DFT results

formula & case & theory & remark & spin population on the PH3 fragment from Hirshfeld analysis \\
\hline
gaseous Hf(OMe)4(PH3)⁻ & doublet, anion of: tetramethoxo(phosphine)hafnium & ωB97X-D3(BJ) & the ion is at best metastable & 0.58 \\
gaseous LaCl3(PH3)⁻ & doublet, anion of: trichloro(phosphine)lanthanum & ωB97X-D3(BJ) & - & 0.14 \\